DFT results

compound; symmetry; functional; remark; result; observed
Ag₂GaAlS₄; I4̄, tetragonal; HSE06; -; computed direct band gap 2.74 eV; -
BaZrTeO₆; P3̄1c, trigonal; HSE06; -; "computed direct band gap 4.66 eV; computed band-gap energy (incl. SOC) 4.65 eV"; -
Rb₂Mg₂Si₂O₇; P3̄1m, trigonal; HSE06; -; computed direct band gap 7.03 eV; -
MgSn₂O₃; Pnma, orthorhombic; HSE06; -; computed direct band gap 2.04 eV; -
lead(IV) sulfide; P6₃mc, hexagonal; HSE06+D3; -; "computed direct band gap 1.02 eV; crystal density 6.57 g/cm^3; signed distance to the hull of all other phases (positive above) 392 meV atom⁻¹"; -
BaBe₂N₂; I4/mcm, tetragonal; HSE06; -; computed direct band gap 2.38 eV; -
Ho₃GaO₆; Cmc2₁, orthorhombic; HSE06; 4f levels left out; computed direct band gap 5.47 eV; -
hexagonal GST-147; -; HSE06; -; computed direct band gap 0.59 eV; -
Sc₃InS₆; C2/c, monoclinic; HSE06; -; computed direct band gap 2.36 eV; -
Li2MgH4; Pbam; HSE06; -; computed direct band gap 5.20 eV; -
SrTaF₇; P2₁/m, monoclinic; r2SCAN0; -; "computed direct band gap 9.32 eV; crystal density 5.72 g/cm^3; signed distance to the hull of all other phases (positive above) -115 meV atom⁻¹"; -
bismuth sulfide; Pnma, orthorhombic; HSE06+D3; -; "computed direct band gap 1.92 eV; crystal density 7.23 g/cm^3; signed distance to the hull of all other phases (positive above) -90 meV atom⁻¹"; "density 6.82 g/cm³; Bi2S3 (Pnma): smallest direct gap 1.7 eV (electrodeposited film)"